{"formula": "Al-Pb compound Al3Pb", "sg": "Pm-3m, No. 221", "xc": "EAM (force field)", "remark": "doubtful: the cell and its end members may not have kept one structure", "ΔE_mix vs. Fm-3m Pb and Fm-3m Al [meV atom⁻¹]": 225.1}